Q: What does one-shot HSE06 on r2SCAN+rVV10 orbitals and geometries give for a slab model of the antipolar orthorhombic Pbca ZrO2 (001) surface (free-standing, 6 cation layers) (clean film indexed on a 10.1 × 5.3 × 5.1 Å cell, 1 Al_Zr with 1 interstitial H per 53 Å² surface supercell, dopants in the outer cation layer) (remark: not checked against measurements; the k-mesh can miss a band edge)?
A: The IE (dopant-side face) is 7.70 eV, the ionization energy I of the face farther from the dopants is 7.69 eV, the EA (surface nearest the dopants) is 2.67 eV, the E_vac − E_CBM at the far surface is 2.66 eV and the calculated band-gap energy (counting any surface states) is 5.03 eV.

Q: What does HSE06 on r2SCAN+rVV10 geometries give for a free-standing (100) film of 8 cation layers cut from tetragonal (P42/nmc) HfO2 (indexed on a 3.6 × 3.6 × 5.2 Å cell, with 1 × (O replaced by NH) on each face per 37 Å² cell) (remark: this method missed its lab check; it may have no barrier to the lower form; sensitive to the arrangement of H; only metastable; the k-mesh can miss a band edge)?
A: The ionization energy from the bulk VBM averaged over both surfaces is 7.16 eV.